## ordered CaSe₀.₅S₀.₅ (space group P3m1, No. 156)
r2SCAN+rVV10 results
energy of formation: -2.4 eV per atom

## WSrN₂ (space group P6₃/mmc, No. 194)
r2SCAN results
volume: 12 Å³ per atom

## Tl₂Ir₄Y₃ (space group I4/mmm, No. 139)
r2SCAN results
density: 12.75 g/cm³
cohesive energy: 5.42 eV/atom
states at Fermi level: 0.406 per eV per atom

## GaTlTe₂ (space group I4/mcm, No. 140)
HSE06 results
theoretical band gap: 0.9 eV
experimental value: band gap = 1.2 eV (indirect)

## TaNaS₂ (space group P-6m2, No. 187)
r2SCAN results
energy of formation: -1.4 eV per atom

## CdBe₄Po₃Te₂ (space group Imm2, No. 44), H in an interstitial position
r2SCAN, against HSE06's band edges results
formation energy of interstitial H⁺ at the valence-band top, from H2 gas: 1.71 eV

## Ti₃Zr₉C₁₁ (space group Cm, No. 8)
r2SCAN results
density: 6.10 g/cm³
cohesive energy: 7.43 eV/atom
states at Fermi level: 0.16 per eV per atom

## Pt₂Ir₆B₈Br₃(001) slab (space group P-1, No. 2)
RPBE results
remark: on (001), next to B and Pt
barrier to splitting gaseous H2 in RPBE: 0.73 eV
transition-state energy for splitting H2 in RPBE: 0.73 eV

## VMgSrO₅ (space group P2₁2₁2₁, No. 19)
r2SCAN+U results
shear modulus: 43 GPa
Young's modulus: 105 GPa

## Tm6Ta5C11 (space group P2/m), dilute O solute
r2SCAN results
heat of solution of O on C's site: -5.86 eV
heat of solution of O on C's site at saturation: 0.98 eV
change of volume by one atom of O on C's site: 0.9 Å³

## Zn3Al3O8 (space group R-3m), (11-23) surface
r2SCAN results
surface energy: 1.5 J/m²

## V₇Nb₅O₃₀ (space group Pm, No. 6)
DD-r2SCANH with spin-orbit coupling results
theoretical band gap: 3.4 eV

## Ca(BF4)2 (space group Pnma)
r2SCAN+U, scaled to measurement results
energy of Mn²⁺'s emission from r2SCAN+U: 2.50 eV

## W₃SeF₁₆ (space group P-1, No. 2)
DD-RSH-CAM with spin-orbit coupling results
theoretical excess of the least direct gap over the band gap by DD-RSH-CAM: 0.08 eV

## RuAlO₄ (space group Cmmm, No. 65)
r2SCAN results
bulk modulus: 225 GPa

## MoVTiN₃ (space group P-6, No. 174)
r2SCAN results
density: 6.59 g/cm³
energy above competing phases: 71 meV/atom
cohesive energy: 6.11 eV/atom
states at Fermi level: 0.20 per eV per atom